When the recoil ejection of F from the surface of bare amorphous InGaZnO₄ plus 6.0 HF/nm² (kick along the outward normal to the F atom, which has 1 F-Zn and 1 F-In bonds to the surface and lies 0.38 Å below the highest atom, 1.16 nm² cell at 0 K, one trajectory after a recoil of 6.129 eV) is calculated with r2SCAN molecular dynamics (remark: the fragment may still share charge with the slab where its flight was stopped; a learned potential made the glass), the outward z-displacement of F at time 65.42 fs is 3.53 Å. We ran r2SCAN molecular dynamics on the recoil ejection of F from the surface of F-modified α-Al₂O₃(0001) (O → 2 F, 0.7 nm⁻², from the bare surface) (kick along the outward normal to the F atom, which has 3 F-Al bonds to the surface and lies 2.33 Å below the highest atom, 1.37 nm² cell at 0 K, one trajectory after a recoil of 14.97 eV) and found that its outward z-displacement of F at time 43.19 fs is 3.55 Å and its outward z-displacement of F at time 52.34 fs is 4.03 Å.